1. Si at the Σ13 (510)[001] symmetric tilt grain boundary in fcc Cu, substituting for Cu 1.2 Å from the boundary plane, one solute atom per 0.98 nm²: r²SCAN (remark: this method missed its lab check) segregation energy ΔE_seg from a bulk Cu substitutional site (negative if bound) -0.34 eV
2. Ga at the Cu(111)/TaN(0001) coincidence interface with Ta-terminated WC-type TaN, one solute atom per 0.66 nm², matched at 4:3 surface cells, rotated by 30°, TaN strained by -0.6% and -0.6%: GGA-PBEsol (remark: not checked against measurements; an idealized interface, with no sites tried inside the TaN) ΔE_seg for the most stable segregation site, bulk Cu substitutional reference (negative = attractive) -0.19 eV